Computed values

## orthorhombic GaVO4 (Cmcm, No. 63)
PET-OMAD-S (machine-learned potential) results
bulk modulus K: 99 GPa

## Sr3CaO4 (Pm-3m)
PET-OMat-S (machine-learned potential) results
V/N: 17 Å^3/atom

## cubic Cs2SrCdCl6 (Fm-3m, No. 225)
PBEsol+D3 results
bulk modulus K: 33 GPa

## Na2Ga2SeTe3 (C2)
PET-OMat-S (machine-learned potential) results
ΔE_f: -0.7 eV/atom

## cubic VRu2Hg (Fm-3m, No. 225), at 10 GPa
r²SCAN results
minimum optical phonon frequency ω_min at the Γ point (imaginary modes negative): 147.8 1/cm

## tetragonal Ag3BiSe4 (I-42m, No. 121)
HSE06 results
V/N: 29 Å^3/atom

## rhombohedral CuTlO2 (R-3m, No. 166)
HISS results
remark: without LO-TO splitting
highest phonon wavenumber at q = 0 (without LO–TO splitting): 664 1/cm

## monoclinic Na2NiZnO4 (P2/m, No. 10)
vdW-DF-C09 results
average DOS within approximately ±0.2 eV of the Fermi level: 0.325 states/eV per atom

## rhombohedral RbIrSe2 (R3m, No. 160)
PET-OMat-S (machine-learned potential) results
ΔE_f: -0.6 eV/atom

## monoclinic LiNa2SbSeS3 (Cm, No. 8)
r2SCAN+SOC results
ΔE_f: -0.9 eV/atom

## ringwoodite (Mg2SiO4), +1.5% uniaxial strain along [111]
LDA results
ΔE vs. the undeformed cell: 1.917 meV atom⁻¹
uniaxial tensile stress (negative in compression): 4.917 GPa

## triclinic Rb2SeSO5 (P1, No. 1)
MACE-MPA-0 (machine-learned potential) results
remark: without LO-TO splitting
highest phonon wavenumber at q = 0 (without LO–TO splitting): 1015 1/cm

## wurtzite AlP
PBEsol+D3(BJ) results
theoretical direct band gap: 2.362 eV
experiment: AlP (zincblende, F-43m): smallest direct gap = 3.58 eV (300 K)

## Cd2OTe (I-42d), +3% biaxial strain in the (001) plane, other dimensions held
PBEsol results
minimum optical phonon frequency ω_min at the Γ point (imaginary modes negative): 46.12 1/cm

## Zr2WTi3 (R-3m)
HSE06 results
bulk modulus K: 129 GPa

## Gd2Rh6BC (Fm-3m)
MS1 results
V/N: 14 Å^3/atom

## MgYCu2 (P63/mmc)
PBEsol results
minimum optical phonon frequency ω_min at the Γ point (imaginary modes negative): 80.00 1/cm
phonon-limited basal-plane resistivity at 300 K: 24.49 μΩ·cm
phonon-induced electrical resistivity in the c direction at 300 K: 24.59 μΩ·cm
electron-phonon mass enhancement parameter λ: 0.516
300 K electron mean free path: 4.649 nm

## L12 Ni3Ge
PBEsol results
Fermi-surface average of v_F: 1.440 10⁵ m/s

## cubic Li3SbS4 (P-43m, No. 215), +0.5% biaxial strain in the (001) plane
r²SCAN results
remark: without LO-TO splitting
highest phonon wavenumber at q = 0 (without LO–TO splitting): 394 1/cm

## hexagonal CeSH (P63/mmc, No. 194)
PBEsol results
remark: without LO-TO splitting
highest phonon wavenumber at q = 0 (without LO–TO splitting): 1141 1/cm

## cubic NiAu3In8 (Pm-3m, No. 221)
PBEsol results
bulk modulus K: 77 GPa

## tetragonal Ga4AsBi3 (I-42m, No. 121)
PET-OMAD-S (machine-learned potential) results
ΔE_f: 0.0 eV/atom

## monoclinic Mg2NbPb (C2/m, No. 12)
r2SCAN+SOC results
average DOS within approximately ±0.4 eV of the Fermi level: 0.584 states/eV per atom

## tetragonal Al4NP2Sb (P-4m2, No. 115), +0.8% biaxial strain in the (110) plane
MACE-MPA-0 (machine-learned potential) results
minimum optical phonon frequency ω_min at the Γ point (imaginary modes negative): 69.78 1/cm